- TaNBr (space group P-3m1), +4.5% biaxial strain in the (0001) plane, other dimensions held: PBE+D3(BJ) N(E) within ~0.4 eV of E_F 0.560 states/eV per atom, energy difference ΔE with respect to the unstrained lattice 67.63 meV atom⁻¹, half-trace of the in-plane stress tensor (compression negative) 12.58 GPa
- BiPd (space group P2_1/c, no. 14): r2SCAN N(E) within ~0.4 eV of E_F 0.438 states/eV per atom, energy per atom referenced to the Cmc21 structure -4.73 meV atom⁻¹